Calculated properties

According to PBE0-D3(BJ)//ωB97X-D3(BJ), gaseous CHF=CF (name: 1,2-difluorovinyl radical) (remark: a ground state's spin is unsure) has an adiabatic ionisation energy of 9.82 eV. According to ωB97M-V/SMD//B3LYP-D4 with no outer waters, [In(H₂O)₆]³⁺(aq) + I⁻(aq) ⇌ [InI(H₂O)₅]²⁺(aq) + H₂O (remark: this method missed its lab check; the method's mean absolute error on like measurements is 8.1 log units) has a decadic logarithm of the complexation constant at 25 °C of 8.4 and a standard Gibbs energy of reaction (ΔrG°) at 25 °C of -47.8 kJ mol⁻¹. At the CCSD(T)//PBE0-D3(BJ) level, the gas-phase reaction GeCl3I → GeCl3 + I shows a bond dissociation enthalpy at 298 K of 250.4 kJ mol⁻¹. According to ωB97X-D3(BJ), gaseous CHF2I⁻ (doublet, in loosely held pieces, anion of: difluoroiodomethane) has a zero-point energy correction of 0.532 eV, a harmonic frequency of the softest vibrational mode of 56 cm^-1 and a largest harmonic wavenumber of 3037 cm^-1.